Calculations on NaPt2Se3 (P63mc) with r²SCAN yield a magnetic moment per atom of 0.0 Bohr magnetons per atom.
Calculations on trigonal Zn2MgSb2 (P-3m1, no. 164) with r²SCAN yield a magnetic moment per atom of 0.0 Bohr magnetons per atom.
With r²SCAN, we obtain for Ba6Mg11F34 (P-1) a magnetic moment per atom of 0.0 Bohr magnetons per atom.
Calculations on orthorhombic Ta2CaLiO6F (Imma, no. 74) with r²SCAN yield a magnetic moment per atom of 0.0 Bohr magnetons per atom.
With r²SCAN+rVV10, we obtain for monoclinic In2Zn5Te8 (C2, no. 5) a magnetic moment per atom of 0.0 Bohr magnetons per atom.
With r²SCAN, we obtain for Fe6Ga2B (P-62m) a magnetic moment per atom of 1.7 Bohr magnetons per atom.
Calculations on rhombohedral BeK4P2 (R-3m, no. 166) with HSE06+D3 yield a magnetic moment per atom of 0.0 Bohr magnetons per atom.
With r²SCAN, we obtain for monoclinic V3Ba2O9 (P21, no. 4) a magnetic moment per atom of 0.0 Bohr magnetons per atom.
Calculations on rhombohedral MoCr3O6 (R3, no. 146) with r²SCAN+U yield a magnetic moment per atom of 0.0 Bohr magnetons per atom.
Calculations on cubic tantalum monoxide (Pm-3m, no. 221) with r²SCAN yield a magnetic moment per atom of 0.0 Bohr magnetons per atom.
Calculations on monoclinic MoLu2O6 (C2/c, no. 15) with HSE yield a magnetic moment per atom of 0.0 Bohr magnetons per atom.
Calculations on cubic Sc2SrSe4 (Fd-3m, no. 227) with r²SCAN yield a magnetic moment per atom of 0.0 Bohr magnetons per atom.
Calculations on orthorhombic AlNi2Y2 (Immm, no. 71) with r²SCAN yield a magnetic moment per atom of 0.0 Bohr magnetons per atom.
Calculations on orthorhombic Cu2SiO3 (Cmc21, no. 36) with HSE yield a magnetic moment per atom of 0.0 Bohr magnetons per atom.
Calculations on RbK2Ag3P2 (R-3m) with r²SCAN+rVV10 yield a magnetic moment per atom of 0.0 Bohr magnetons per atom.
With r²SCAN+rVV10, we obtain for triclinic SmB7O16H8 (P-1, no. 2) (remark: 4f moments left out) a magnetic moment per atom of 0.0 Bohr magnetons per atom.